Simulation summary

Calculations on Ga4AlB3N4As4 [P3m1, trigonal] with r2SCAN+rVV10 (remark: doubtful: it includes the strain energy of another functional's geometry) yield a ΔE_mix vs. P3m1 GaAlNAs and P3m1 GaBNAs of 49.54 meV atom⁻¹.